Ga6P2NSb3 (P3m1, No. 156) was studied in HSE06, where its electronic DOS in a window of about ±0.4 eV centered on the Fermi energy equals 0.091 states/eV per atom.

Within r2SCAN+D3(BJ), Hf2SnS4Se2 (P3m1) is found to have an electron effective mass of 0.49 mₑ.